Relaxed structures from a DFT study of the Te vacancy at the Cd core of the 30° Shockley partial in CdTe (F-43m)

They can include metastable forms and reference structures, such as a clean host or a free molecule. Learned potentials proposed many of the starting structures, and made any amorphous part.

The defect in the dipole's cell (Cd288Te287, charge -2), relaxed in r2SCAN:
575
Lattice="24.8616 -22.7179 1.0841 23.4425 22.7179 -1.3517 0 0 18.5481" pbc="T T T"
Cd 33.181 11.873 -0.664
Te 30.521 10.887 -0.554
Cd 17.082 11.761 -0.562
Te 17.119 14.628 -0.561
Te 27.893 7.089 -0.459
Cd 22.491 8 -0.452
Cd 30.552 8.058 -0.534
Te 22.48 10.847 -0.493
Cd 25.156 11.804 -0.493
Te 25.173 14.645 -0.469
Cd 19.805 15.585 -0.49
Cd 27.85 15.616 -0.509
Cd 27.972 4.255 -0.366
Te 19.849 18.441 -0.424
Te 27.895 18.45 -0.423
Cd 22.549 19.396 -0.385
Cd 17.451 0.376 -0.056
Cd 25.539 0.472 -0.144
Te 20.358 -4.244 0.126
Cd 23.019 -3.304 0.056
Cd 31.111 -3.332 0.096
Te 36.605 -4.213 0.203
Te 17.764 -8.029 0.347
Cd 36.595 -7.093 0.322
Cd 15.044 -3.243 0.344
Cd 12.416 -7.071 0.617
Te 9.738 -8.03 0.732
Te 12.399 -4.275 0.691
Cd 39.265 -3.313 0.666
Cd 7.133 -3.277 0.847
Te 47.477 -0.472 0.823
Cd 44.797 0.485 0.842
Te 39.628 -0.487 1.018
Te 7.22 -0.444 0.962
Cd 4.582 0.504 1.085
Te 4.863 3.336 1.327
Cd 7.586 4.255 1.337
Cd 39.945 4.369 1.331
Te 7.648 7.107 1.44
Te 39.918 7.18 1.421
Cd 37.249 0.741 1.612
Te 13.118 3.179 1.617
Te 37.243 3.506 1.62
Cd 10.367 7.978 1.552
Cd 34.551 8.112 1.608
Te 34.534 10.929 1.639
Cd 13.065 11.782 1.639
Te 15.763 7.033 1.732
Cd 15.779 4.167 1.783
Cd 31.963 4.279 1.843
Te 31.909 7.108 1.778
Cd 18.442 7.976 1.816
Te 18.444 10.834 1.762
Te 26.506 10.867 1.823
Cd 21.122 11.786 1.817
Cd 29.176 11.835 1.768
Te 21.148 14.638 1.826
Te 29.181 14.665 1.802
Cd 23.831 15.593 1.846
Te 21.271 3.301 1.932
Te 23.863 7.079 1.872
Cd 26.533 8.029 1.856
Te 23.882 18.437 1.921
Cd 26.569 19.411 1.897
Cd 13.597 0.311 1.99
Te 29.326 3.295 1.957
Cd 23.938 4.239 1.965
Cd 29.568 0.468 2.144
Te 26.906 -0.48 2.179
Te 34.866 -0.504 2.204
Cd 21.518 0.474 2.171
Te 18.878 -0.482 2.257
Cd 24.373 -18.444 2.442
Te 32.489 -4.267 2.434
Te 24.383 -4.247 2.379
Cd 27.054 -3.315 2.366
Te 21.687 -19.414 2.514
Te 24.462 -15.606 2.532
Cd 27.149 -14.655 2.502
Te 27.17 -11.813 2.524
Cd 29.859 -10.883 2.538
Te 21.781 -8.019 2.543
Te 29.846 -8.035 2.492
Cd 24.454 -7.081 2.483
Cd 32.535 -7.123 2.548
Cd 35.18 -3.36 2.489
Cd 19.008 -3.305 2.451
Cd 19.155 -14.608 2.637
Te 35.241 -11.872 2.618
Cd 21.817 -10.847 2.571
Te 16.37 -4.281 2.628
Te 19.14 -11.788 2.674
Te 37.942 -8.064 2.652
Cd 16.418 -7.091 2.674
Cd 40.636 -7.162 2.846
Cd 13.768 -10.848 2.857
Te 13.751 -8.036 2.918
Te 40.699 -4.301 2.916
Cd 43.4 -3.353 3.005
Cd 11.122 -3.274 3.036
Cd 8.411 -7.072 3.057
Te 8.439 -4.253 3.146
Te 43.59 -0.507 3.231
Te 11.184 -0.47 3.327
Cd 8.573 0.536 3.26
Cd 40.983 0.531 3.324
Te 3.218 -0.463 3.381
Cd 0.556 0.483 3.41
Te 8.942 3.345 3.663
Te 41.169 3.339 3.665
Cd 38.585 8.12 3.749
Cd 11.714 4.175 3.864
Cd 35.862 4.419 3.94
Te 11.697 7.041 3.895
Te 35.899 7.219 3.936
Cd 14.396 7.946 4.047
Te 14.406 10.819 3.97
Cd 33.182 11.872 3.963
Te 17.215 3.28 4.145
Te 19.82 7.066 4.146
Cd 30.552 8.058 4.095
Te 22.479 10.853 4.138
Te 30.522 10.887 4.08
Cd 17.09 11.753 4.081
Cd 25.156 11.807 4.142
Te 17.127 14.612 4.076
Cd 27.849 15.619 4.124
Te 33.29 3.326 4.191
Cd 19.886 4.218 4.242
Te 27.893 7.088 4.175
Cd 22.496 8.007 4.186
Te 25.171 14.648 4.16
Cd 19.814 15.558 4.155
Te 19.879 18.409 4.231
Te 27.89 18.453 4.203
Te 25.313 3.301 4.294
Cd 27.97 4.254 4.267
Cd 22.572 19.376 4.257
Te 14.904 -0.5 4.5
Te 22.885 -0.474 4.498
Te 30.873 -0.505 4.506
Cd 25.54 0.471 4.485
Cd 33.487 0.519 4.499
Cd 17.529 0.471 4.581
Cd 28.389 -18.444 4.731
Te 28.414 -4.261 4.698
Cd 23.025 -3.304 4.694
Cd 31.095 -3.344 4.734
Te 25.691 -19.404 4.753
Cd 20.409 -18.432 4.848
Te 28.48 -15.6 4.817
Cd 31.182 -14.675 4.847
Cd 25.827 -10.868 4.841
Te 25.801 -8.03 4.805
Cd 28.481 -7.103 4.802
Te 20.368 -4.253 4.769
Te 36.618 -4.22 4.834
Te 20.463 -15.601 4.941
Cd 23.142 -14.643 4.854
Te 23.147 -11.809 4.886
Te 31.206 -11.822 4.86
Cd 33.909 -10.922 4.939
Te 33.91 -8.054 4.873
Cd 20.43 -7.078 4.866
Cd 15.026 -3.277 4.946
Cd 17.797 -10.851 5.001
Te 17.767 -8.034 4.989
Cd 36.593 -7.1 4.954
Te 15.119 -11.783 5.163
Cd 39.327 -3.397 5.233
Cd 12.417 -7.081 5.253
Te 9.736 -8.029 5.367
Te 12.394 -4.275 5.35
Cd 7.132 -3.282 5.473
Te 47.58 -0.497 5.491
Te 39.574 -0.518 5.602
Te 7.229 -0.447 5.579
Cd 44.938 0.476 5.556
Cd 4.586 0.504 5.7
Cd 12.49 0.305 5.827
Te 4.866 3.334 5.961
Cd 7.597 4.247 5.993
Cd 39.946 4.387 6
Te 7.651 7.1 6.085
Te 39.924 7.19 6.063
Cd 37.217 0.772 6.225
Te 13.031 3.167 6.183
Cd 10.375 7.955 6.235
Te 37.243 3.528 6.269
Cd 34.535 8.141 6.259
Te 34.53 10.952 6.279
Cd 13.061 11.781 6.275
Cd 15.744 4.07 6.44
Te 15.737 6.965 6.374
Te 31.899 7.123 6.42
Te 18.438 10.799 6.4
Cd 29.175 11.832 6.404
Te 29.174 14.663 6.437
Cd 31.941 4.299 6.5
Te 23.867 7.08 6.508
Cd 18.41 7.936 6.456
Cd 26.538 8.028 6.494
Te 26.505 10.866 6.459
Cd 21.116 11.758 6.458
Te 21.156 14.611 6.469
Cd 23.837 15.576 6.487
Cd 26.582 19.402 6.537
Te 21.281 3.302 6.577
Te 29.313 3.297 6.6
Cd 23.948 4.239 6.606
Te 23.897 18.42 6.566
Te 26.872 -0.487 6.828
Te 34.856 -0.499 6.84
Cd 21.536 0.472 6.81
Cd 29.522 0.47 6.811
Te 18.894 -0.473 6.891
Te 24.377 -4.252 7.021
Cd 27.048 -3.321 7.007
Cd 24.384 -18.441 7.08
Cd 27.149 -14.655 7.136
Te 29.843 -8.036 7.127
Cd 24.449 -7.085 7.121
Te 32.483 -4.267 7.068
Cd 35.171 -3.364 7.101
Cd 18.994 -3.3 7.073
Te 21.701 -19.414 7.163
Te 24.462 -15.604 7.166
Te 27.168 -11.813 7.16
Cd 29.856 -10.884 7.172
Cd 21.817 -10.85 7.21
Te 21.777 -8.023 7.185
Cd 32.532 -7.126 7.175
Cd 19.17 -14.614 7.269
Te 35.241 -11.888 7.269
Te 19.142 -11.794 7.312
Te 37.942 -8.065 7.287
Cd 16.419 -7.072 7.304
Te 16.358 -4.267 7.26
Cd 13.771 -10.841 7.491
Cd 40.64 -7.171 7.471
Te 40.712 -4.304 7.545
Te 13.755 -8.03 7.557
Cd 43.418 -3.362 7.635
Cd 8.404 -7.077 7.695
Cd 11.078 -3.215 7.666
Te 8.419 -4.259 7.783
Te 43.585 -0.513 7.872
Cd 8.629 0.428 7.896
Cd 40.965 0.509 7.895
Te 3.272 -0.473 8.024
Cd 0.628 0.489 8.072
Te 11.221 -0.483 8.153
Te 8.92 3.28 8.31
Te 41.173 3.315 8.31
Cd 38.584 8.129 8.391
Cd 11.696 4.029 8.523
Te 11.704 6.943 8.547
Cd 35.848 4.435 8.594
Te 35.896 7.232 8.573
Te 14.397 10.806 8.604
Cd 33.179 11.875 8.61
Cd 14.375 7.933 8.671
Cd 30.548 8.062 8.746
Te 30.519 10.89 8.72
Cd 17.087 11.727 8.712
Te 17.134 14.59 8.696
Te 17.202 3.23 8.79
Te 33.284 3.329 8.83
Te 19.814 7.055 8.783
Te 27.891 7.088 8.817
Cd 22.491 7.998 8.821
Te 22.479 10.845 8.781
Cd 25.155 11.801 8.78
Te 25.171 14.643 8.806
Cd 19.821 15.541 8.789
Cd 27.849 15.615 8.765
Te 25.315 3.299 8.939
Cd 19.857 4.204 8.872
Cd 27.971 4.253 8.919
Te 19.89 18.395 8.862
Te 27.892 18.449 8.851
Cd 22.584 19.367 8.895
Te 14.862 -0.551 8.963
Te 22.887 -0.472 9.149
Te 30.869 -0.507 9.147
Cd 33.478 0.522 9.148
Cd 17.449 0.375 9.217
Cd 25.546 0.47 9.153
Te 28.413 -4.263 9.335
Cd 23.018 -3.304 9.334
Te 25.695 -19.397 9.398
Cd 28.395 -18.444 9.367
Te 25.8 -8.033 9.441
Cd 28.479 -7.106 9.439
Te 20.358 -4.243 9.402
Cd 31.093 -3.347 9.374
Cd 20.416 -18.437 9.493
Te 28.477 -15.6 9.453
Cd 31.175 -14.669 9.481
Cd 23.144 -14.649 9.492
Te 23.147 -11.814 9.524
Te 31.202 -11.818 9.495
Cd 25.827 -10.871 9.479
Te 33.903 -8.045 9.507
Cd 20.428 -7.068 9.505
Te 36.606 -4.227 9.454
Te 20.464 -15.607 9.58
Cd 33.901 -10.908 9.568
Cd 17.798 -10.844 9.635
Te 17.764 -8.027 9.622
Cd 36.592 -7.113 9.59
Cd 15.042 -3.241 9.618
Te 15.12 -11.775 9.8
Cd 39.307 -3.426 9.842
Cd 12.414 -7.07 9.89
Te 9.736 -8.028 10.005
Te 12.396 -4.274 9.964
Cd 7.132 -3.279 10.121
Te 47.608 -0.504 10.124
Te 39.538 -0.521 10.212
Te 7.223 -0.446 10.239
Cd 44.973 0.463 10.182
Cd 4.586 0.503 10.366
Te 4.86 3.336 10.603
Cd 7.585 4.253 10.611
Cd 39.949 4.392 10.648
Te 7.647 7.105 10.715
Te 39.928 7.194 10.698
Cd 10.367 7.974 10.826
Cd 37.191 0.813 10.856
Te 13.116 3.179 10.89
Te 37.241 3.558 10.909
Cd 34.539 8.13 10.911
Te 34.53 10.944 10.92
Cd 13.064 11.779 10.912
Te 15.762 7.032 11.007
Te 18.442 10.832 11.049
Cd 29.175 11.836 11.044
Cd 15.777 4.166 11.057
Te 23.862 7.08 11.147
Te 31.902 7.116 11.062
Cd 18.441 7.973 11.094
Cd 26.532 8.03 11.133
Te 26.505 10.867 11.099
Cd 21.124 11.773 11.097
Te 21.153 14.624 11.118
Te 29.18 14.666 11.077
Cd 23.837 15.582 11.13
Te 21.271 3.303 11.209
Te 29.325 3.291 11.245
Cd 23.939 4.24 11.244
Cd 31.954 4.29 11.159
Te 23.893 18.426 11.217
Cd 26.578 19.406 11.179
Cd 13.595 0.312 11.264
Cd 21.518 0.475 11.449
Te 18.877 -0.481 11.531
Te 26.92 -0.477 11.479
Te 34.859 -0.496 11.474
Cd 29.587 0.467 11.496
Cd 27.057 -3.313 11.648
Cd 24.379 -18.445 11.728
Te 32.479 -4.268 11.709
Te 24.387 -4.246 11.656
Cd 35.164 -3.358 11.712
Cd 19.008 -3.303 11.727
Te 21.691 -19.425 11.813
Te 24.461 -15.608 11.807
Cd 27.149 -14.658 11.776
Te 27.166 -11.815 11.799
Cd 29.855 -10.886 11.812
Cd 21.821 -10.846 11.845
Te 21.783 -8.019 11.818
Te 29.838 -8.038 11.765
Cd 24.456 -7.08 11.759
Cd 32.526 -7.126 11.813
Cd 19.173 -14.606 11.905
Te 35.239 -11.875 11.893
Te 19.144 -11.788 11.946
Te 37.939 -8.062 11.93
Cd 16.418 -7.088 11.948
Te 16.37 -4.278 11.902
Cd 13.768 -10.843 12.131
Cd 40.654 -7.215 12.09
Te 40.731 -4.33 12.134
Cd 41.243 0.731 12.073
Te 13.751 -8.032 12.192
Cd 8.41 -7.072 12.332
Cd 43.449 -3.405 12.279
Cd 11.121 -3.273 12.311
Te 8.437 -4.253 12.421
Te 43.646 -0.547 12.516
Cd 8.572 0.537 12.538
Te 11.184 -0.469 12.603
Te 3.246 -0.469 12.678
Cd 0.594 0.487 12.744
Te 8.943 3.346 12.937
Te 41.126 3.343 13.001
Cd 38.58 8.125 13.03
Cd 11.715 4.177 13.138
Te 11.698 7.044 13.169
Te 35.903 7.215 13.219
Te 14.406 10.825 13.246
Cd 33.181 11.876 13.248
Cd 35.887 4.417 13.299
Cd 14.397 7.95 13.322
Te 17.214 3.282 13.419
Te 19.819 7.069 13.425
Cd 30.551 8.062 13.384
Te 22.481 10.852 13.42
Te 30.521 10.89 13.358
Cd 17.086 11.767 13.364
Cd 25.158 11.805 13.42
Te 17.113 14.634 13.367
Te 25.174 14.645 13.445
Cd 19.811 15.549 13.44
Cd 27.852 15.618 13.403
Te 33.31 3.311 13.472
Cd 19.884 4.221 13.517
Te 27.892 7.09 13.452
Cd 22.496 8.007 13.462
Te 19.88 18.407 13.532
Te 27.895 18.451 13.487
Cd 22.575 19.382 13.542
Te 25.314 3.303 13.572
Cd 27.972 4.257 13.554
Te 14.903 -0.499 13.773
Te 22.887 -0.473 13.776
Te 31 -0.471 13.815
Cd 25.541 0.474 13.774
Cd 17.527 0.473 13.854
Cd 33.667 0.517 13.9
Te 25.696 -19.399 14.04
Cd 28.397 -18.443 14.012
Te 20.371 -4.252 14.044
Te 28.436 -4.246 13.974
Cd 23.028 -3.303 13.97
Cd 31.114 -3.312 14.023
Cd 20.386 -18.439 14.139
Te 28.479 -15.6 14.093
Cd 31.181 -14.678 14.123
Cd 23.142 -14.645 14.131
Te 31.199 -11.826 14.135
Cd 25.829 -10.863 14.117
Te 33.882 -8.071 14.145
Te 25.81 -8.024 14.08
Cd 20.433 -7.077 14.14
Cd 28.49 -7.09 14.08
Te 36.518 -4.239 14.12
Te 20.462 -15.607 14.214
Te 23.148 -11.81 14.161
Cd 33.903 -10.939 14.214
Cd 36.554 -7.134 14.229
Cd 15.026 -3.276 14.22
Cd 17.799 -10.85 14.273
Te 17.769 -8.033 14.261
Te 15.12 -11.779 14.436
Cd 12.417 -7.079 14.528
Cd 39.266 -3.98 14.478
Te 9.737 -8.026 14.644
Te 12.394 -4.274 14.624
Cd 7.136 -3.282 14.751
Te 47.534 -0.488 14.78
Te 7.237 -0.448 14.863
Cd 44.892 0.505 14.909
Cd 4.598 0.505 15
Cd 12.491 0.307 15.103
Te 4.874 3.336 15.24
Cd 7.604 4.25 15.269
Te 39.926 7.186 15.33
Cd 39.805 4.39 15.434
Te 7.656 7.104 15.36
Te 13.032 3.17 15.457
Te 37.226 3.305 15.51
Cd 10.38 7.96 15.511
Te 15.739 6.969 15.648
Cd 34.546 8.131 15.552
Te 34.533 10.944 15.557
Cd 13.065 11.795 15.551
Cd 15.745 4.073 15.714
Te 31.907 7.114 15.695
Cd 18.409 7.948 15.732
Te 18.436 10.813 15.68
Te 26.507 10.867 15.736
Cd 21.116 11.766 15.738
Cd 29.177 11.833 15.682
Te 29.178 14.663 15.714
Cd 31.965 4.285 15.78
Te 23.867 7.082 15.784
Cd 26.537 8.03 15.77
Te 21.152 14.619 15.755
Cd 23.834 15.585 15.765
Cd 26.579 19.404 15.816
Cd 38.067 0.482 15.857
Te 21.279 3.302 15.85
Te 29.327 3.296 15.875
Cd 23.944 4.242 15.88
Te 23.892 18.429 15.853
Te 26.905 -0.479 16.1
Te 35.247 -0.394 16.128
Cd 21.529 0.473 16.081
Cd 29.564 0.467 16.084
Te 18.889 -0.474 16.164
Te 24.388 -4.246 16.295
Te 32.521 -4.237 16.344
Cd 18.994 -3.301 16.346
Cd 27.06 -3.314 16.282
Cd 24.384 -18.433 16.364
Te 24.465 -15.596 16.444
Cd 27.152 -14.646 16.412
Te 27.174 -11.803 16.435
Cd 29.862 -10.868 16.448
Te 29.858 -8.019 16.402
Cd 24.455 -7.08 16.395
Cd 35.176 -3.226 16.442
Te 21.695 -19.39 16.452
Cd 19.169 -14.613 16.543
Te 35.247 -11.882 16.544
Cd 21.817 -10.848 16.484
Te 21.782 -8.02 16.459
Cd 32.548 -7.097 16.458
Te 16.358 -4.268 16.533
Te 19.142 -11.793 16.584
Te 37.942 -8.047 16.56
Cd 16.419 -7.074 16.578
Cd 13.77 -10.842 16.767
Te 13.755 -8.031 16.83
Cd 40.635 -7.121 16.771
Te 40.668 -4.226 16.861
Cd 43.405 -3.278 16.893
Cd 11.082 -3.214 16.942
Cd 40.584 0.455 16.901
Cd 8.407 -7.075 16.973
Te 8.424 -4.258 17.06
Te 43.324 -0.438 17.082
Cd 8.637 0.431 17.176
Te 3.245 -0.47 17.303
Te 11.228 -0.482 17.432
Cd 0.594 0.483 17.365
Te 8.926 3.283 17.586
Te 41.188 3.266 17.597
Cd 38.582 8.125 17.66
Cd 11.7 4.034 17.798
Cd 35.916 4.361 17.785
Te 11.708 6.948 17.823
Te 35.914 7.176 17.838
Cd 14.379 7.94 17.945
Te 14.401 10.815 17.877
Te 17.202 3.23 18.063
Te 33.32 3.305 18.092
Cd 19.856 4.205 18.145
Te 19.815 7.057 18.054
Te 14.864 -0.552 18.238
Te 25.315 3.301 18.208
Cd 33.61 0.484 18.321
Te 22.883 -0.473 18.415
Te 30.957 -0.492 18.397
Cd 28.397 -18.44 18.642
Te 28.431 -4.252 18.609
Te 25.7 -19.4 18.671
Te 28.479 -15.596 18.727
Te 25.809 -8.024 18.716
Cd 28.49 -7.095 18.715
Cd 20.373 -18.404 18.771
Cd 31.177 -14.664 18.754
Cd 23.148 -14.637 18.77
Te 23.152 -11.804 18.798
Te 31.206 -11.812 18.768
Cd 25.832 -10.862 18.754
Cd 33.904 -10.901 18.843
Te 33.91 -8.038 18.784
Cd 20.427 -7.068 18.777
Te 20.465 -15.581 18.858
Cd 17.797 -10.847 18.909
Te 15.118 -11.779 19.074
